According to LAK on r²SCAN geometries, an O atom (bonded to 1 In, 1 Ga and 1 Zn; to 1 In, 2 Ga and 1 Zn without the defect; 3.31 Å from the defect) at interstitial H (charge +1; as a hydroxyl; nearest metals In at 2.6 Å, In at 2.6 Å, Zn at 3.7 Å, Zn at 3.7 Å and Zn at 3.8 Å) in amorphous InGaZnO4 with a low mass density of 4.75 g cm⁻³ (remark: such values missed their lab check; a learned potential made the glass; the sign means little, as η is near 1) has a C_Q (e²qQ/h) of ¹⁷O of -5.24 MHz.